HfPd$_{9}$Bi$_{2}$ [P4/mmm]
functional: r²SCAN
nearest neighbours (Hf–Pd): 2.79 Å
nearest neighbours (Pd–Pd): 2.79 Å
nearest neighbours (Pd–Bi): 2.87 Å

meyerhofferite (CaB$_{3}$O$_{3}$(OH)$_{5}$·H$_{2}$O)
functional: r²SCAN+rVV10
mean Bader charge (Ca): 1.65 e
mean Bader charge (H): 0.63 e
mean Bader charge (B): 2.43 e
mean Bader charge (O): -1.49 e

NaBa$_{5}$Pd$_{2}$ [Immm]
functional: r²SCAN
states at the Fermi level per eV per atom of its element (Ba 5d): 0.82
states at the Fermi level per eV per atom of its element (Pd 4d): 0.059

Ag$_{2}$RuBr$_{4}$F$_{2}$ [C2/m]
functional: r²SCAN+rVV10
hole density of states mass: 6.0 m_e
effective density of valence states at 300 K: 3.7e+20 per cm³
distance to the next valence band of its spin: 0.18 eV